formula, space group, system, functional, remark, electron effective mass [m_e]
Rb2GeClBr3, #71, -, PBEsol+D3(BJ), -, 0.18
CdCu2SiS4, #121, -, WC, -, 0.17
K2Au4AsPSe8, P222, -, r²SCAN, doubtful, 0.87
ordered W0.5Mo0.5S1.5Se0.5, #12, "nanosheet, 3-layer", r2SCAN+D3(BJ), -, 0.48
SbSeCl, #11, "nanosheet, 1L nanosheet", EV93, -, 0.32
ZrSn2S4Se2, C2/m, -, r2SCAN+D3(BJ), -, 0.74
AuAg2RbSe2, #12, -, AM05, -, 0.38
NiFr2H3F, #42, -, HSE, -, 0.62
Al2BP2As, I-4m2, -, HSEsol, -, 0.33
SnHgTl2S4, #5, -, SCAN+rVV10, -, 0.46
MgS, #8, -, r2SCAN+rVV10, -, 0.27
GeAs2, #55, -, r2SCAN+D3(BJ)-ATM, -, 0.18
AlAsO4, #65, -, HSE, -, 0.33
Pb2CdSTe2, P-3m1, -, vdW-DF-cx, -, 0.19
Al2MgS2Se2, #1, -, GGA-PBEsol, -, 0.33
ordered BeHg0.5Zn0.5Te2, #156, -, HISS, doubtful, 0.48
MgCdZn2Se4, Cm, -, HSE, -, 0.14
PbZrCaSrO6, #146, -, HSE, -, 0.55
Mg2CaS3, #164, -, HSE, -, 0.45
Fr3HF2, #164, -, HSE, -, 0.38
Al2GaTe3, #12, -, r2SCAN+rVV10, -, 0.36
ordered Mg0.25Cd0.75S0.25Te0.75, #160, -, r²SCAN, -, 0.15
In2Zn2MgO6, #8, -, GGA-PBEsol, -, 0.17
CuGaTeS, Cc, -, TASK, -, 0.17